First-principles data

[DD-PBE0 on HSE06 geometries] monoclinic zirconium(IV) oxide (P21/c, no. 14), substitutional Sc on the Zr site (Sc_Zr), charge 0, spin 1/2, about C1 symmetry, nucleus: Zr with 7 O at 2.05 to 2.26 Å, 2.26 Å from the atom with the most spin (remark: a lower, rearranged state exists): C_Q(⁹¹Zr) = -29.6 MHz, local spin population from Voronoi analysis = -0.013 electrons